Calculated properties

Crystal & Space group & Case & Functional & Remark & Result \\
\hline
MgCdHg3Te5(010) surface & Imm2, #44 & 9.2-Å-thick slab & MS1 & - & VBM depth below vacuum 5.2 eV \\
D019 Ti3Sn & P63/mmc, #194 & Al_Sn defect, 1/6 substitution & HSE06 & doubtful: it includes the strain energy of another functional's geometry & substitutional energy 0.0 eV \\
Zn2SiO4 & I-42d, #122 & Sn_Zn defect, 1/8 substitution & PBEsol & - & substitutional energy 1.7 eV \\
CaPt2In(10-10) surface & P63/mmc, #194 & 11.8-Å-thick slab & rev-vdW-DF2 & - & mean density of states in a window of roughly ±0.2 eV centred on EF 0.401 states/eV per atom \\
PtCu3 & I4/mmm, #139 & - & HSE06 & - & mean density of states in a window of roughly ±0.4 eV centred on EF 0.237 states/eV per atom \\
Ru4IrNiAl4 & P4mm, #99 & V_Ir⁰ defect, relative to the pure elements, supercell of 40 atoms & PBEsol & - & E_form 1.4 eV \\
Mg3ZnAl3 & P63/m & (10-10) surface, 13.7 Å film & r²SCAN & - & workfunction 3.8 eV \\
MgAg2SiS4(100) surface & I-42m, #121 & 5.5-Å-thick slab & r²SCAN+D3(BJ) & - & VBM depth below vacuum 5.9 eV \\
Pb4SnS2Se3 & R3m, #160 & Bi_Se defect (site 3 of 3), 1/12 substitution & HSE06 & doubtful: it includes the strain energy of another functional's geometry & substitutional energy 2.1 eV \\
V4Ru4Ni5 & I4/m, #87 & - & HSE06 & - & computed electronic band gap 0.0 eV \\
HgGa2Se2 & - & thin (010)-oriented layer, film thickness ca. 9 Å, Miller–Bravais indices {11-20} in the hexagonal parent, Te substitution at the outermost Se positions & WC & - & computed direct gap Eg,dir 0.512 eV \\
CsCdBiBr6 & P312, #149 & In_Cd defect, 1/6 substitution & r²SCAN & - & net μ_spin per cell 1 μB; largest local magnetic moment (spin contribution) 0.405 μB \\